{"formula": "a-InGaZnO4", "case": "In atom (with a share of the trapped electrons; neighbours O at 2.17, 2.19, 2.26, 2.37 and 2.55 Å; nearest metal Ga at 2.79 Å; 3.07 Å from the defect) at interstitial H (charge -1; as a hydroxyl; nearest metals Ga at 2.6 Å, Zn at 2.6 Å, Zn at 2.8 Å, In at 2.9 Å and In at 3.1 Å)", "xc": "r2SCAN", "remark": "not checked against measurements; a learned potential made the glass; metals trap two of the electrons, and in HSE06 such forms are almost never as stable as charge +1; without the cell's charged background, about 0.2 eV higher per unit of positive charge; with the core hole its sign may differ", "initial-state In 1s binding energy relative to the average for indium in the defect-free film [eV]": 0.37, "initial-state In 1s core-level shift (CLS) from the same atom's binding energy in the pristine structure [eV]": 0.06}
{"formula": "Ag at the Cu/rock-salt TaN coincidence interface (Cu(111) ∥ TaN(111), Ta-terminated)", "case": "0.72 nm² of interface per solute atom, surface cell ratio 13:9, relative rotation 13.9°, residual TaN strain -2.3% / -2.3%", "xc": "r2SCAN", "remark": "not checked against measurements; an idealized interface, with no sites tried inside the TaN; the partner has distorted", "E_seg at the most favorable segregation site, relative to a substitutional site in bulk Cu (negative if bound) [eV]": -0.14}